Calculated properties

Task: estimate the r2SCAN result for the (010) surface of Ti4Mo2Si5 [Ibam].
Answer: electron work function 4.6 eV

Task: estimate the r2SCAN+rVV10 result for a (110)-oriented surface of CaLa$_2$Bi$_2$ [P4/mbm, no. 127].
Answer: surface energy σ 0.9 J/m²

Task: estimate the r2SCAN+U result for a (001)-oriented surface of beta′-MoO$_3$.
Answer: ionization potential (IP) 8.0 eV
In the lab, MoO3 (Pnma) shows an ionisation energy of 9.5 eV.

Q: What does r2SCAN give for the (100) surface of Zr4CoAg [P4/mcc] (no spin)?
A: The surface energy σ is 1.3 J/m².

Task: estimate the r2SCAN result for the (001) surface of Li2Mg6Al [C2/m].
Answer: electron work function 3.9 eV

Q: What does r2SCAN give for Ba$_3$Co$_8$Rh$_2$O$_{17}$ [R$\bar{3}$m, no. 166]?
A: The degree of elongation of the equilibrium particle shape is 1, the Wulff shape flatness is 1.05, the weighted surface energy of the Wulff shape is 1.25 J/m², the formation energy E$_f$ of 5 nm NPs is -1.476 eV atom⁻¹ and the Wulff shape sphericity Ψ is 0.96.

Q: What does spin-polarised G0W0 from HSE06 give for double perovskite Ba2MnO6W [Fm-3m, no. 225] (start: HSE06)?
A: The height of the lowest empty d state above the conduction band bottom from one-shot GW on top of HSE06 is 0.00 eV.

Q: What does HSE06 give for chalcopyrite BeSnP$_2$?
A: The calculated minimum direct band gap is 1.73 eV.

Task: estimate the r2SCAN (on a learned potential's structures, which DFT didn't relax again where its forces were small, with any size correction from that potential's own relaxations) result for Ba$_2$PbO$_3$ [P$\bar{1}$, no. 2].
Answer: diffusion barrier of interstitial copper along the most favourable path 1.605 eV

Q: What does r2SCAN give for Ca7GaIr16O48 [Cm]?
A: The max. atomic moment is 0.73 Bohr magnetons, the volume magnetization μ$_{0M}$ is 0.01 T and the min(E$_{non}$-FM) − E$_{FM}$ is -41 meV per magnetic atom.

Q: What does r2SCAN give for Sc5Zr3N8 [R-3m] (rich: N)?
A: The surface formation energy of the most favourable termination of the easiest face at the N-rich extreme is 1.49 J/m² and the Φ (lowest-energy face, lowest-energy termination, N-rich limit) is 1.96 eV.

Q: What does r2SCAN give for Nd$_4$O$_4$Se$_3$ [Amm2, no. 38]?
A: The compression modulus is 88 GPa.

Q: What does DD-r2SCANH give for CaSiO3 [P21/c]?
A: The calculated bandgap energy is 8.8 eV.

Q: What does the study of a defect (r2SCAN+rVV10, against HSE06's band edges) give for interstitial Br in CuCd2GaSe4 [I-42m]?
A: The defect formation energy E$_f$ (E$_F$ at midgap, most favorable chemical potentials) is 2.33 eV and the interstitial formation energy at mid-gap (elemental reference) is 1.25 eV.

Q: What does r2SCAN give for KNa$_3$Li$_{12}$Si$_4$O$_{16}$ [I4/m, no. 87]?
A: The volume per atom is 10 Å³/atom.

Q: What does the study of a defect (r2SCAN, along one configuration coordinate) give for a Cd-on-Al substitution (Cd$_\text{Al}$) in Sr$_{12}$Al$_{14}$O$_{33}$ [I$\bar{4}$, no. 82]?
A: The defect emission linewidth (FWHM) at room temperature is 0.64 eV and the Huang–Rhys parameter S of the defect center is 34.1.

Q: What does r2SCAN give for ZnBeTe2 [I-42d]?
A: The ρ is 5.38 g/cm3, the signed distance to the hull of all other phases (positive above) is 7 meV per atom and the cohesive energy E$_c$ is 2.96 eV atom⁻¹.

Q: What does r2SCAN give for N at an interstitial site (N$_\text{i}$) in Ta$_5$Ge$_3$ [I4/mcm, no. 140]?
A: The N–host binding energy for a single guest atom is 0.31 eV, the V(host + one N atom) − V(host) is 10.5 Å³ and the change in total magnetic moment of the cell on adding one N atom is 0.00 Bohr magnetons.

Task: estimate the r2SCAN result for Pd$_{12}$Au$_3$Sb [P4/mmm, no. 123].
Answer: compression modulus 172 GPa

Q: What does DD-RSH-CAM with spin-orbit coupling give for BaAg$_2$GeS$_4$ [I$\bar{4}$2m, no. 121]?
A: The calculated DD-RSH-CAM minimum direct gap minus fundamental gap is 0.45 eV.

Q: What does r2SCAN give for HfZr$_2$N$_2$ [Immm, no. 71]?
A: The ρ is 8.96 g/cm3, the signed distance to the hull of all other phases (positive above) is 44 meV per atom, the cohesive energy E$_c$ is 7.04 eV atom⁻¹ and the Fermi-level density of states is 0.43 per eV per atom.

Task: estimate the r2SCAN+U result for Ba2HoCu2CoO7 [Pmc21] (remark: 4f moments left out).
Answer: magnetic moment per atom 0.0 μB/atom

Q: What does r2SCAN give for SrGeO4H2 [I-42d]?
A: The ρ is 4.16 g/cm3, the signed distance to the hull of all other phases (positive above) is 16 meV per atom and the cohesive energy E$_c$ is 4.68 eV atom⁻¹.

Q: What does RPBE give for a (102)-oriented surface of In$_2$SbP [I$\bar{4}$2d, no. 122] (remark: on (102), C nearest to In, O to P)?
A: The RPBE dissociative adsorption energy of CO$_2$ (adjacent fragments) is 1.24 eV.

Q: What does r2SCAN give for the (101) surface of LaCuSb2 [P4/nmm]?
A: The electron work function is 4.3 eV.

Q: What does r2SCAN+rVV10 give for a (011)-oriented surface of Pb$_{23}$SnO$_{24}$ [Amm2, no. 38]?
A: The surface energy σ is 0.5 J/m².

Q: What does r2SCAN give for Y$_3$MgIn [Cmcm, no. 63]?
A: The volume per atom is 28 Å³/atom.

Q: What does r2SCAN give for a (11$\bar{2}$0)-oriented surface of LiTi$_3$Rh$_4$ [R$\bar{3}$m, no. 166]?
A: The surface energy σ is 1.9 J/m².

Task: estimate the r2SCAN result for Ba$_3$BiO$_6$ [P2$_1$/c, no. 14].
Answer: volume per atom 18 Å³/atom

Task: estimate the r2SCAN+rVV10 result for Cu$_2$InAlSe$_3$S [P1, no. 1].
Answer: volume per atom 22 Å³/atom

Q: What does HSE06 give for garnet-type La$_3$Lu$_2$Ga$_3$O$_{12}$?
A: The calculated bandgap energy is 4.8 eV.

Task: estimate the r2SCAN result for a (100)-oriented surface of BaGa$_2$GeS$_6$ [P1, no. 1].
Answer: surface energy σ 0.5 J/m²